Simulation summary

r2SCAN gives an additional Ar atom in a-Ti35Al15N50 (in one cell, at the highest saddle of the easiest endless path, with nearby atoms Ti 2.41, Ti 2.49, Ti 2.60, N 2.64, N 2.66, Ti 2.66, N 2.72, N 2.76, Ti 2.84 Å away) (remark: a learned potential made the glass; no mode is imaginary here, as the unstable one also moves the host) an ω_min of the three Ar vibrational modes in the frozen-host approximation of 152 cm^-1, a ν2 of Ar (fixed host, ν1 ≤ ν2 ≤ ν3) of 220 cm^-1 and a vibration frequency of the stiffest of the three argon modes in a static host of 311 cm^-1.